{"compound": "orthorhombic Hg3 S4 Se2 Zn3", "space_group": "Pmm2", "system": "Li at the Zn position (site 3 of 3), 1 of 6 replaced", "method": "LDA", "remark": "doubtful: it includes the strain energy of another functional's geometry", "substitution energy [eV]": -0.2}